{"formula": "TaN(10-10) (P-6m2) grown on monoclinic HfO2(11-1)", "xc": "r²SCAN+rVV10", "minimum atom–atom distance between film and substrate [Å]": 2.03, "interface dipole Δ [eV]": 0.118}
{"formula": "P63/mmc Ho(0001) on P63mc GaN(0001)A, fit 2", "xc": "r²SCAN+rVV10", "minimum atom–atom distance between film and substrate [Å]": 2.11, "interface dipole Δ [eV]": -2.32}
{"formula": "P63/mmc Cr2AlC(0001) on F-43m BAs(110)", "xc": "r²SCAN+rVV10", "minimum atom–atom distance between film and substrate [Å]": 2.03, "interface dipole Δ [eV]": -0.267}
{"formula": "Tm(10-10) grown on ScF3(100)", "xc": "r²SCAN+rVV10", "minimum atom–atom distance between film and substrate [Å]": 2.26, "interface dipole Δ [eV]": -0.802}
{"formula": "Ti(0001) grown on LiBr(100), lattice match 2", "xc": "r²SCAN+rVV10", "minimum atom–atom distance between film and substrate [Å]": 2.72, "interface dipole Δ [eV]": 2.14}
{"formula": "MoB(001) grown on ZnF2(100)", "xc": "r²SCAN+rVV10", "minimum atom–atom distance between film and substrate [Å]": 2.15, "interface dipole Δ [eV]": -1.22}
{"formula": "Al(100) grown on CaI2(0001), lattice match 2", "xc": "r²SCAN+rVV10", "minimum atom–atom distance between film and substrate [Å]": 3.78, "interface dipole Δ [eV]": 0.274}
{"formula": "LiF(100) grown on Zn2SnO4(001) [spinel (100)]", "xc": "r²SCAN+rVV10", "minimum atom–atom distance between film and substrate [Å]": 2.00}